DFT results

[DFT (LDA)] orthorhombic HfTaPdSb3 in I212121 (remark: doubtful): energy of mixing ΔE_mix (reference states: Ta2PdSb3 and Hf2PdSb3, both in space group P-4m2) = 7.566 meV/atom